Computed values

| compound | symmetry | functional | E_form [eV atom⁻¹] | experiment |
|---|---|---|---|---|
| CdS | P63mc | SevenNet-l3i5 (machine-learned potential) | -0.65 | CdS (α (hexagonal), P63mc): formation enthalpy = -162 kJ/mol (298 K) |